First-principles data

Task: estimate the r²SCAN result for a (132)-oriented surface of Cu2InS3 (Fdd2).
Answer: surface energy γ 0.56 J/m^2

Task: estimate the r²SCAN result for a (130)-oriented surface of BeHf6N4 (Cmcm).
Answer: surface energy γ 1.88 J/m^2

Task: estimate the r²SCAN result for a (301)-oriented surface of Rb2HgSnTe4 (I-42m).
Answer: surface energy γ 0.25 J/m^2

Task: estimate the r²SCAN result for a (012)-oriented surface of Ti2GeSi (P21/m).
Answer: surface energy γ 1.36 J/m^2

Q: What does r²SCAN give for a (010)-oriented surface of Mg8Hg3ReS12 (P1)?
A: The surface energy γ is 0.49 J/m^2.

Q: What does r²SCAN give for a (-111)-oriented surface of Ti7Mo(CO3)16 (P-1) (remark: perhaps lowered by a distortion)?
A: The surface energy γ is 0.59 J/m^2.

Q: What does r²SCAN give for a (10-2)-oriented surface of Ag2TeO4 (C2/c)?
A: The surface energy γ is 0.68 J/m^2.

Task: estimate the r2SCAN+rVV10 result for the (100) surface of N6SO2 (C2/c).
Answer: surface energy γ 0.08 J/m^2

Task: estimate the GGA-PBEsol result for a (110)-oriented surface of Zr3Si (P42/n).
Answer: surface energy γ 1.92 J/m^2

Q: What does LDA give for a (110)-oriented surface of Ti2Si (I4/mcm)?
A: The surface energy γ is 2.81 J/m^2.

Task: estimate the r²SCAN result for a (010)-oriented surface of MgZr3N (Cmcm).
Answer: surface energy γ 1.26 J/m^2

Task: estimate the r2SCAN+rVV10 result for a (110)-oriented surface of Ag2SnTeSe2 (Cmc21).
Answer: surface energy γ 0.38 J/m^2

Task: estimate the r²SCAN result for a (010)-oriented surface of GdPtZn2 (Cmcm).
Answer: surface energy γ 1.05 J/m^2

Q: What does r²SCAN give for a (301)-oriented surface of Ca16TiGe15N32 (I-4) (remark: may be polar)?
A: The surface energy γ is 1.72 J/m^2.

Task: estimate the r2SCAN+rVV10 result for a (11-23)-oriented surface of ZnSe (P63mc) (remark: perhaps lowered by a distortion).
Answer: surface energy γ 0.68 J/m^2
Measurements on ZnSe (F-43m) find a surface energy of 0.6 J/m² ((110) face, fracture energy, fracture experiments).

Q: What does r²SCAN give for the (111) surface of PrMgGe (P4/nmm)?
A: The surface energy γ is 0.85 J/m^2.